At the PET-MAD-S 1.6 (machine-learned potential) level, ScIn2AlN4 (space group Pm) shows a bulk modulus of 152 GPa. According to SevenNet-0 (machine-learned potential), Ba3Cd4Au4 (space group Immm) has a bulk modulus of 40 GPa. At the DFT (PBEsol) level, Ti2NbZn3 (space group P4/mmm) shows a bulk modulus of 135 GPa. At the HSE06 hybrid DFT level, MgZn2V2O8 (space group C2/m) shows a bulk modulus of 127 GPa. At the SOGGA level, HfZrSiGeO8 (space group I-4m2) shows a bulk modulus of 220 GPa. According to PET-OMat-S (machine-learned potential), Y4Zr4Bi3Sb (space group Amm2) has a bulk modulus of 75 GPa. At the PET-OMat-S (machine-learned potential) level, Rb2MnI6 (space group Fm-3m) shows a bulk modulus of 8 GPa. According to PET-MAD-S 1.6 (machine-learned potential), Sc8AsPBi6 (space group Immm) has a bulk modulus of 63 GPa. According to MACE-MPA-0 (machine-learned potential), Sc6MnZnN2 (space group R32) has a bulk modulus of 99 GPa. According to DFT (PBEsol), TiAu3Zn3 (space group R-3) has a bulk modulus of 131 GPa. At the SevenNet-0 (machine-learned potential) level, Hf4Mn2Ir4NiPtAl4 (space group I-42m) shows a bulk modulus of 164 GPa. According to PET-OMat-S+D3(BJ) (machine-learned potential), BaLaCuS3 (space group Cmcm) has a bulk modulus of 52 GPa.